DFT results

orthorhombic PtSi (Pnma) by SOGGA -> density of states within about 0.4 eV of the Fermi level 0.245 states/eV per atom
HfCoSi (Pnma) by HISS -> density of states within about 0.4 eV of the Fermi level 0.478 states/eV per atom
SrLa2Sn2 (P4/mbm), (100) surface, 13.5 Å film by DFT-r2SCAN -> surface energy 1.06 J/m2
Nb2WSi3Ge3 (C2) by PET-OMAD-S (machine-learned potential) -> shear modulus (Hill average) 116.3 GPa, Young's modulus (Hill average) 284.0 GPa, highest zone-centre vibration of the computed cell 355.7 cm⁻¹, energy of mixing from Nb2WSi6 and Nb2WGe6 in the C222 structure 19.29 meV/atom, Poisson's ratio (Hill average) 0.220, longitudinal speed of sound in a polycrystal 6.215 km/s
W2Mo3S4Se6 (Cm) by HSE12s (remark: doubtful) -> electron effective mass 0.66 m_e
RhNi3(0001) slab (P6_3/mmc), t_film = 6.1 Å by DFT-r2SCAN -> surface energy 2.02 J/m2
Ca3Sn (P63/m), (0001) surface, 11.0 Å film by DFT-r2SCAN -> mean distance to the nearest neighbour 3.229 Å, distance between the film's outermost nuclei 8.534 Å, shortest distance between two atoms 3.201 Å
WCrFeAl (F-43m), Si substituting for Al, 1 in 8 by DFT-r2SCAN (remark: doubtful: the cells may be in different spin or electronic states, so their differences needn't come from the stated change) -> substitution energy -0.18 eV